Calculated properties

1. SiH3Cl* dissociation to SiH2Cl* + H* on the (10-12) face of Si-terminated NbSi2 carrying 3.9 N(CH3)2 per nm², 1.53 nm² cell: r²SCAN+rVV10//rev-vdW-DF2 (remark: the same calculation in rev-vdW-DF2 missed its lab check on clean surfaces' barriers; an adsorbed state may be short-lived; the layer rearranges into a higher form than its reference, and a lower one may exist) activation barrier relative to the adsorbed reactant 0.18 eV